Computed values

MnPtAgPb [P-43m, #215] / PBEsol / magnetization M 1.08 μB/atom
VW2MoSe8 [P3m1, #156] / LDA / magnetization M 0.01 μB/atom
MnHg2Sn2 [Fmmm, #69] / WC / magnetization M 0.18 μB/atom
Li2FeOF3 [P41, #76] / PBE+U / magnetization M 0.00 μB/atom
MnRuP [Pnma, #62] / PBE / magnetization M 1.09 μB/atom
K3Re2OBr10 [I4/mmm, #139], under uniaxial strain of -1% in the [001] direction / PBE / magnetization M 0.18 μB/atom
K2FeO3 [Cmcm] / vdW-DF2 / magnetization M 0.00 μB/atom
Fe2SbTe [P-6m2, #187], under uniaxial strain of -1.6% in the [0001] direction / PBEsol / magnetization M 0.59 μB/atom
Mn2NiGaN [P4/mmm, #123], [001]–[100] shear strain: +3.6% / vdW-DF-cx / magnetization M 0.63 μB/atom
Co2NiCu [Cm, #8] / PBEsol / magnetization M 0.95 μB/atom
Hf3V2CN4 [R3m, #160] / PBE (remark: doubtful: the run may have ended in a false, metastable or unconverged electronic or spin state) / magnetization M 0.07 μB/atom
Fe4CoPt3 [I4/mmm], +2.4% biaxial strain in the (001) plane / PBE / magnetization M 1.79 μB/atom
NaNiO2 [P-1] / r2SCANh / magnetization M 0.00 μB/atom
PdFe2 [P-3m1, #164] / r²SCAN / magnetization M 2.11 μB/atom
K2TlFeF6 [Fm-3m] / PBE+U / magnetization M 0.00 μB/atom
Na3SbNi2O6 [C2/m, #12] / PBE+U / magnetization M 0.33 μB/atom
NbV2MoO6 [R3, #146] / PW91 (remark: doubtful) / magnetization M 0.24 μB/atom
VHfTaS6 [P3m1, #156], under uniaxial strain of -2% in the [1-100] direction / PBE+D3(BJ) / magnetization M 0.11 μB/atom
Sr2MnVO6 [P4/mmm, #123] / PBEsol / magnetization M 0.28 μB/atom
α-FeSO4, ε = +2.4% along [100], all other strain components zero / PBE+U / magnetization M 0.67 μB/atom
Pb2RuTaO6 [P4/mmm, #123], ε = +2% along [001], all other strain components zero / PBEsol / magnetization M 0.10 μB/atom
MnAl [P4/mmm] / PBE / magnetization M 1.16 μB/atom
ordered W0.5Mo0.5Zn6 [R-3m, #166], -4.5% biaxial strain parallel to (0001) / PW91 / magnetization M 0.01 μB/atom
LaFeO3 [Pm-3m, #221], at the lattice parameters of LaAlO3 / r²SCAN / magnetization M 0.75 μB/atom; vs measured: unstrained LaFeO3 (orthorhombic perovskite, Pnma): saturation moment per atom 0.0088 μB (single crystal, in a saturating field, weak ferromagnetic moment of canted antiferromagnet)